DFT results

crystal; system; theory; remark; mag. moment/dopant [μB]
niobium-doped 2H-MoSe2 (P63/mmc) at a doping concentration of 2.0×10²¹ cm⁻³ (12.5% of Mo sites); bulk layered crystal, periodic array of neutral dopants, at the undoped r2SCAN+rVV10 lattice, site symmetry -6m2; r²SCAN+rVV10; "not checked against measurements; the moment in the relaxation may come from a coarse k-mesh"; 0.35